Computed values

Compound	Space group	Case	Theory	Remark	Isotropic hyperfine coupling A$_{iso}$ of the ⁷³Ge nucleus [MHz]	b(⁷³Ge) (hyperfine tensor with A∥ = a + 2b) [MHz]
diamond-cubic Ge	Fd-3m	C on Ge's site next to S on Ge's site, at the measured lattice, charge +1, spin 1/2, about C3v symmetry, nucleus: Ge with 4 Ge at 2.44 to 2.50 Å, 3.9 Å from the atom with the most spin, mean of 6 alike	DD-PBE0 on HSE06 geometries	the isotropic part lacks core polarization	-4.29	-0.48